Simulation summary

Task: estimate the HSE06@PBE result for ordered Sn0.25Si0.75C (P3m1) (+0.75% (0001) biaxial strain).
Answer: theoretical band gap 2.04 eV